Calculations on neutral antisite copper on the gold sublattice (Cu_Au) (site 1 of 3) in tetragonal Sr2Au4CuSi3 [P-4m2] (30-atom simulation cell, with respect to the elemental phases) with PET-OMat-S (machine-learned potential) yield a formation energy E_f of 0.46 eV.